YSc3AlInN6 in Pmm2
functional: DFT-PBEsol
calculated band gap: 0.74 eV